Computed values

Crystal  Space group  Theory  Direct absorption onset at α = 1 μm⁻¹ [eV]  Theoretical blueshift of the absorption onset from the bandgap [eV]  Direct absorption onset at α = 10 μm⁻¹ [eV]  α_direct at λ = 589 nm [per μm]  Photovoltaic efficiency limit of a 0.5 μm film from direct optical transitions [%]
C15H14O4  P-1, triclinic  r²SCAN+rVV10 shifted to the HSE06 gap  4.05  0.03  4.05  0.00  0.0
CsTlSiSeS2  C2/m, monoclinic  r²SCAN+rVV10 shifted to the HSE06 gap  3.37  0.27  3.53  0.00  1.7
C16H16N2O10Zn  P1, triclinic  r²SCAN+rVV10 shifted to the HSE06 gap  4.21  0.19  4.59  0.00  0.0
KSr2InBr6  R3, rhombohedral  r²SCAN+rVV10 shifted to the HSE06 gap  4.29  0.01  4.63  0.00  0.0
C13H12Cl2N4OS  P-1, triclinic  r²SCAN+rVV10 shifted to the HSE06 gap  3.96  0.08  4.04  0.00  0.1
Ba3MgU2O9  P-3m1, trigonal  r²SCAN+U shifted to the HSE06 gap  5.06  1.26  5.26  0.00  0.1
BaV2TeO8  P21/c, monoclinic  r²SCAN shifted to the HSE06 gap  4.04  0.16  4.24  0.00  0.0
CsBrF4  Immm  r²SCAN shifted to the HSE06 gap  5.57  0.40  6.68  0.00  0.0
NaZnPuO5  C2/c, monoclinic  r²SCAN shifted to the HSE06 gap  3.04  0.25  3.18  0.00  4.2
HgVBr2  P2/c  r²SCAN+U+rVV10 shifted to the HSE06 gap  3.11  0.48  3.17  0.00  3.1
C20H16Br2CuN8S2  P-1, triclinic  r²SCAN+rVV10 shifted to the HSE06 gap  2.88  0.04  4.12  0.00  3.9
SrMg14MnO16  Pmmm, orthorhombic  r²SCAN+U shifted to the HSE06 gap  4.96  1.94  5.98  0.00  0.2
K2YInCl6  R3, rhombohedral  r²SCAN+rVV10 shifted to the HSE06 gap  4.51  0.03  4.60  0.00  0.0
NiCr2O4  I41/amd  r²SCAN+U shifted to the HSE06 gap  3.39  0.17  3.97  0.00  1.8
MgAlVO4  Imma, orthorhombic  r²SCAN+U shifted to the HSE06 gap  3.21  0.21  5.39  0.00  1.7
K2Fe(CO3)2  C2/m, monoclinic  r²SCAN+U shifted to the HSE06 gap  5.13  1.23  5.48  0.00  0.0
Y2O2S  P63/mmc, hexagonal  r²SCAN shifted to the HSE06 gap  4.48  0.50  5.39  0.00  0.0
C3H12N12O3  P-1, triclinic  r²SCAN+rVV10 shifted to the HSE06 gap  4.58  0.07  4.62  0.00  0.0
barium tetragermanate-type BaSi4O9  P321, trigonal  r²SCAN shifted to the HSE06 gap  7.05  0.60  8.68  0.00  0.0
KPbInF6  Imma, orthorhombic  r²SCAN shifted to the HSE06 gap  5.65  0.54  5.99  0.00  0.0
C12H8Br2N2O2  P21/c  r²SCAN+rVV10 shifted to the HSE06 gap  3.01  0.01  3.01  0.00  4.0
UO2(NO3)2·6H2O  Cmc21, orthorhombic  r²SCAN+rVV10 shifted to the HSE06 gap  4.83  0.01  5.11  0.00  0.0
C8H16N6S2  C2/c, monoclinic  r²SCAN+rVV10 shifted to the HSE06 gap  2.94  0.27  3.60  0.00  4.9
BaCuF4  I4/mcm  r²SCAN shifted to the HSE06 gap  5.53  0.10  5.55  0.00  0.0
LiBi3O4Br2  Amm2  r²SCAN shifted to the HSE06 gap  4.13  0.79  4.34  0.00  0.0
PbAl2(SeO3)4  P1  r²SCAN shifted to the HSE06 gap  5.35  0.08  5.61  0.00  0.0
TaNbO5  Pnma, orthorhombic  r²SCAN shifted to the HSE06 gap  4.07  0.12  4.70  0.00  0.0
PbZr(PO4)2  C2/m, monoclinic  r²SCAN shifted to the HSE06 gap + spin-orbit coupling  5.50  0.12  5.56  0.00  0.0
C28H26Mn2N4O10  P-1, triclinic  r²SCAN+rVV10 shifted to the HSE06 gap  3.58  0.89  4.81  0.00  1.6
FeAsO4  P-1  r²SCAN+U shifted to the HSE06 gap  4.25  0.03  4.45  0.00  0.0
GeTa2O6  Cc, monoclinic  r²SCAN shifted to the HSE06 gap  3.37  0.04  3.75  0.00  1.8
Na2VO(P2O7)  P21/c  r²SCAN+U shifted to the HSE06 gap  5.48  1.43  5.72  0.00  0.0